| Formula | Symmetry | Case | Method | Remark | Result |
|---|---|---|---|---|---|
| trigonal YLaO₃ | P3m1 | 1 + 1 superlattice | r2SCAN meta-GGA | - | CBM effective mass 0.87 mₑ |
| BiSbSe3 | - | sheet, two layers, parallel, Se over a deeper Se | PBE+D4 | - | bilayer E_bind per unit area 0.385 J/m² |
| hexagonal EuGe₂ | P6/mmm | - | DFT-LDA | - | maximum atom-resolved spin moment 6.492 μ_B |
| trigonal AlGaNAs | P3m1 | - | SCAN | doubtful: it includes the strain energy of another functional's geometry | formation energy per atom -0.32 eV atom⁻¹ |